DFT results

Formula  Space group  Case  expt.  Theory  Remark  Result
TiZrC  P3m1  -  -  DFT (PBEsol)  -  lowest ω_opt(Γ) (< 0 if imaginary) 213.4 cm-1; ρab (phonon-limited, 300 K) 21.60 μΩ cm; phonon-limited resistivity along the c axis at 300 K 47.63 μΩ cm; electron-phonon coupling constant λ 0.242; mean free path of electrons at 300 K 6.543 nm
TiIrPtNi  No. 47  -  -  PET-OMat-S (machine-learned potential)  without LO-TO splitting  highest Γ-point phonon frequency 223 cm-1
BeAg2SiS4  No. 82  -  -  DFT (PBEsol)  -  B0 80 GPa
TlScS2  No. 194  -  -  DFT (PBEsol)  -  lowest ω_opt(Γ) (< 0 if imaginary) 35.48 cm-1; mean κ_lat (T = 300 K) 2.503 W/(m K); κL perpendicular to c at 300 K 2.985 W/(m K); lattice thermal conductivity κL along c at 300 K 1.538 W/(m K); mean κ_lat of the monoisotopic crystal at T = 300 K 2.510 W/(m K)
CaRhAs  No. 187  -  -  rMS-RPBEl  -  DOS within ~0.2 eV of EF 0.709 states/eV per atom; Fermi-surface average of vF 4.701 10⁵ m/s
GaAl2BN4  No. 82  at 3 GPa  -  DFT (r2SCAN)  -  lattice parameter a 4.213 Å; lattice parameter c 8.349 Å; density 4.269 g/cm^3; nearest-neighbor distance averaged over all atoms 1.723 Å; d_min(N–first shell) 1.620 Å; maximum first-shell bond length around nitrogen 1.620 Å
BaSnF6  No. 166  -  -  r2SCAN+D3(BJ)-ATM  without LO-TO splitting  highest Γ-point phonon frequency 589 cm-1
Ca2PdZn2  Immm  -  -  HISS  without LO-TO splitting  highest Γ-point phonon frequency 234 cm-1
Ti2W  No. 12  -  -  DFT (r2SCAN)  -  lowest ω_opt(Γ) (< 0 if imaginary) 77.67 cm-1
AgCuHgSiS4  No. 82  -  -  hybrid DFT (HSE06)  -  theoretical direct gap Eg,dir 1.558 eV
MgRh5  No. 189  -  -  DFT (PBEsol)  -  resistivity ρ at 300 K 30.4 μΩ cm
Mg2CdZnO4  No. 8  -  -  DFT (PBEsol)  -  transverse wave speed cT in a polycrystalline solid 2.664 km s⁻¹; Debye temperature (elastic) 381.9 K
Ni3B  No. 167  -  Ni3B (orthorhombic, Pnma): formation enthalpy -88.9 kJ/mol (298 K)  WC  doubtful: it includes the strain energy of another functional's geometry  heat of formation -0.10 eV atom⁻¹
PtCd3  No. 47  on the lattice of PtAu3  -  TPSS  -  DOS within ~0.2 eV of EF 0.278 states/eV per atom; Fermi-surface average of vF 10.61 10⁵ m/s
Ga2Al2N3P  No. 8  -  -  DFT (r2SCAN)  -  volume per atom 13.1 A^3/atom
LaY4Cd  No. 123  -  -  DFT (PBEsol)  -  volume per atom 29.7 A^3/atom